Computed values

When monoclinic Ba3Si4P6 (P21/m, No. 11) is calculated with r2SCAN, the ρ is 3.72 g/cm^3, the energy relative to competing phases is -1 meV per atom and the atomisation energy per atom is 4.29 eV atom⁻¹.